Calculated properties

BaGa4O7 (space group C2/c), (31-1) surface; r2SCAN; E_surf 1.03 J/m^2
Cu16Cd7PdSi8Te8S24 (space group Cm, No. 8), (221)-oriented surface; r2SCAN (remark: may be polar); E_surf 0.45 J/m^2